r²SCAN gives V2FeNiP2 (space group Pmc2_1, orthorhombic) a ΔHf of -0.77 eV per atom.
r2SCAN+rVV10 gives SrPd2Sb2 (space group P4/nmm) a net spin moment of 0.00 μB per atom.